With r²SCAN, we obtain for Mo2O4Sr (P2_1/m, No. 11) a formation energy of -2.19 eV per atom.

Calculations on B2O3(100) surface (Cc, No. 9) with r²SCAN yield a surface energy of 0.85 J/m². As measured, B2O3 (phase not stated) has a mean surface energy of 0.096 J/m² (solid).

Calculations on CuI5P (P-1, No. 2) with r²SCAN+rVV10 yield a density of 4.69 g/cm³, an energy above competing phases of 59 meV/atom, a cohesive energy of 2.19 eV/atom and a states at Fermi level of 0.57 per eV per atom.

With r²SCAN, we obtain for Fe4Nb2SnTi (P4/mmm, No. 123) a bulk modulus of 146 GPa.

With r²SCAN+rVV10, we obtain for NbO3Sn (Fd-3m, No. 227) a volume of 14.5 Å³ per atom.

Calculations on Pd15P2 (R-3) with PBEsol+DMFT at 600 K with a fixed double counting, paramagnetic yield a paramagnet's gap by DMFT of 0.0 eV, a mass enhancement by DMFT of 1.06, an electronic heat capacity coefficient γ by DMFT, per formula unit of 11.3 mJ/(mol K²), a largest instantaneous local moment along one axis by DMFT of 0.71 μB and a paramagnet's largest lasting local moment along one axis by DMFT of 0.02 μB.

Calculations on In2Si2Sn3 (P1, No. 1) with r²SCAN yield a formation energy of 0.07 eV per atom.

Calculations on Br9Cs3Sb2 (P-3m1, No. 164) (gap: HSE06, wavelength: 589, thickness: 500) with r²SCAN with spin-orbit coupling, by independent particles and with the shift to HSE06's gap yield a spread of the onset of absorption between polarisations with spin-orbit coupling of 0.09 eV, an absorption coefficient at 589 nm with spin-orbit coupling of 0 per μm, a limiting solar efficiency of a film 500 nm thick with spin-orbit coupling of 13.8 % and an electronic permittivity by independent particles with spin-orbit coupling of 4.54.

With r²SCAN+rVV10, we obtain for IrTaNbO7 (R3m) a density of 6.88 g/cm³, an energy above competing phases of 329 meV/atom, a cohesive energy of 6.35 eV/atom and a states at Fermi level of 0.31 per eV per atom.

Calculations on Mn2SiO4 (Fddd) with r²SCAN+U+rVV10 yield a shear modulus of 56.7 GPa and a Young's modulus of 150 GPa. When Mn2SiO4 (olivine, Pnma) is measured, the shear modulus is 54 GPa (single crystal, 298 K, isotropic average).

With r²SCAN+U, we obtain for CrF3 (R-3c, No. 167) a shear modulus of 47 GPa and a Young's modulus of 105 GPa.

Calculations on O7SiTa2 (C2, No. 5) with r²SCAN+rVV10 yield a volume of 12.3 Å³ per atom.

With r²SCAN, we obtain for AlMn4Ti4 (R-3, No. 148) a bulk modulus of 57 GPa.

With r²SCAN+rVV10, we obtain for BiNaPb2Se3Te (Pmmm, No. 47) a shear modulus of 28 GPa and a Young's modulus of 72 GPa.

Calculations on Ga6Se (P2_1/c, No. 14) with r²SCAN yield a formation energy of -0.13 eV per atom.

Calculations on CuMnAsO4 (Cmcm) with r²SCAN+U yield a volume of 11.7 Å³ per atom.

With HSE, we obtain for Al4As4CaCd7S8 (R3m, No. 160) a theoretical band gap of 2.06 eV.

With r²SCAN+U, we obtain for HMoO2 (Pmn2_1, No. 31) a formation energy of -1.66 eV per atom.

Calculations on FeRu (P63/mmc) with r²SCAN yield a volume of 13.0 Å³ per atom.

Calculations on CrHo2O5 (Pnma, No. 62) with r²SCANh yield a volume of 12.8 Å³ per atom.

With r²SCAN, we obtain for Sc2ZrCu (Cmcm) a net magnetic moment of 0.00 μB per atom.

Calculations on AuNiTe (P2_1/m, No. 11) with r²SCAN+rVV10 yield a net magnetic moment of 0.00 μB per atom.

Calculations on Mn4O5Zn(11-20) surface (P6_3mc, No. 186) with r²SCAN+U yield a surface energy of 1.10 J/m².

Calculations on CoRh2Te4 (Fd-3m, No. 227) with r²SCAN yield a largest atomic moment of 1.89 μB, a magnetisation of 0.00 T and a lead of parallel spins over the best other order of -119 meV per magnetic atom.